| crystal | symmetry | case | functional | remark | result |
|---|---|---|---|---|---|
| dolomite CaMgC2O6 | - | uniaxially strained by +1.6% along [11-20], zero transverse strain | PET-OMAD-S (machine-learned potential) | - | energy relative to the unstrained cell 1.675 meV/atom; uniaxial stress, positive in tension 3.067 GPa |
| Zr3Co2Ga3 | #189 | strained +4.5% in shear between [1-100] and [0001] | CHGNet 0.3.0 (machine-learned potential) | - | energy relative to the unstrained cell 1.729 meV/atom; shear stress 0.745 GPa |
| Ir2Cu3Al3 | #156 | ε_biax = +1% in the (0001) plane | PET-OMAD-S (machine-learned potential) | - | energy relative to the unstrained cell 2.433 meV/atom; mean in-plane stress, positive in tension 2.928 GPa |
| CaGe4O9 | #5 | ε_biax = -1% in the (010) plane | MACE-MPA-0 (machine-learned potential) | - | energy relative to the unstrained cell 1.666 meV/atom; mean in-plane stress, positive in tension -2.130 GPa |
| cadmium dolomite (MgCdC2O6) | - | uniaxially strained by -4.5% along [11-20], zero transverse strain | PBEsol | - | energy relative to the unstrained cell 16.93 meV/atom; uniaxial stress, positive in tension -11.74 GPa |
| Cs2InBiI6 | #225 | ε_biax = +3% in the (111) plane | PET-OMAD-S (machine-learned potential) | - | energy relative to the unstrained cell 3.167 meV/atom; mean in-plane stress, positive in tension 0.367 GPa |
| strontium molybdate(IV) (SrMoO3) | #74 | strained +2.25% in shear between [100] and [001] | r2SCAN | - | energy relative to the unstrained cell 2.036 meV/atom; shear stress 2.354 GPa |
| La5As4Bi | #139 | -3% uniaxial deformation along [110] | SevenNet-0 (machine-learned potential) | - | energy relative to the unstrained cell 11.14 meV/atom; uniaxial stress, positive in tension -4.026 GPa |
| Hg3Zn5S5Se3 | #156 | (0001) in-plane biaxial strain of +1%, no out-of-plane cell relaxation | PBEsol | - | energy relative to the unstrained cell 1.677 meV/atom; mean in-plane stress, positive in tension 1.331 GPa |
| Pt2AgAuGa4 | Pm | +2% biaxial strain in the (010) plane | r2SCAN+SOC | doubtful | energy relative to the unstrained cell 5.240 meV/atom |
| Sc6In2CN | #123 | strained +2.25% in shear between [110] and [001] | MACE-MPA-0 (machine-learned potential) | - | energy relative to the unstrained cell 2.681 meV/atom; shear stress 2.079 GPa |
| V8CrMo3 | #12 | ε_biax = +1.5% in the (100) plane | PET-MAD-S 1.6 (machine-learned potential) | - | energy relative to the unstrained cell 4.728 meV/atom; mean in-plane stress, positive in tension 3.573 GPa |
| Mg2Zn4Se5Te | Cm | -1% biaxial strain in the (100) plane | PET-OMAD-S (machine-learned potential) | - | energy relative to the unstrained cell 1.518 meV/atom; mean in-plane stress, positive in tension -1.009 GPa |
| Ta3MoN2 | #156 | ε_biax = +3% in the (0001) plane | PET-MAD-S 1.6 (machine-learned potential) | - | energy relative to the unstrained cell 23.73 meV/atom; mean in-plane stress, positive in tension 9.341 GPa |
| NbCr3C4 | #221 | ε_biax = -3% in the (001) plane | PBEsol | - | energy relative to the unstrained cell 33.93 meV/atom; mean in-plane stress, positive in tension -22.45 GPa |
| EuAgTeF | #129 | +1.5% uniaxial deformation along [110] | MACE-MPA-0 (machine-learned potential) | - | energy relative to the unstrained cell 0.877 meV/atom; uniaxial stress, positive in tension 0.809 GPa |
| RbScGaF7 | #38 | -2.4% uniaxial deformation along [001] | MACE-MPA-0 (machine-learned potential) | - | energy relative to the unstrained cell 2.164 meV/atom; uniaxial stress, positive in tension -2.083 GPa |
| Zr2OsCo | #166 | ε_biax = +1.5% in the (110) plane | SevenNet-0 (machine-learned potential) | not the ground state | energy relative to the unstrained cell 3.366 meV/atom; mean in-plane stress, positive in tension 2.055 GPa |
| In2Ga4Te3S3 | #8 | strained +6.75% in shear between [010] and [001] | MACE-MPA-0+D3(BJ) (machine-learned potential) | - | energy relative to the unstrained cell 2.556 meV/atom; shear stress 0.462 GPa |
| As2Ga2S3Te3 | #160 | ε_biax = -1% in the (0001) plane | rev-vdW-DF2 | - | energy relative to the unstrained cell 1.724 meV/atom; mean in-plane stress, positive in tension -1.176 GPa |
| AgCuPS4 | I-4 | +1.5% biaxial strain in the (001) plane | r2SCAN | - | energy relative to the unstrained cell 0.992 meV/atom; mean in-plane stress, positive in tension 0.518 GPa |
| monosilane (SiH4) | #217 | ε_biax = -1.6% in the (111) plane | r2SCAN+rVV10 | - | energy relative to the unstrained cell 0.644 meV/atom; mean in-plane stress, positive in tension -0.252 GPa |
| CrWN2 | #8 | ε_biax = -2.25% in the (001) plane | PBEsol | doubtful | energy relative to the unstrained cell 19.54 meV/atom |
| Ti4PtS10 | #12 | ε_biax = +1% in the (001) plane | r2SCAN+rVV10 | - | energy relative to the unstrained cell 1.645 meV/atom; mean in-plane stress, positive in tension 1.558 GPa |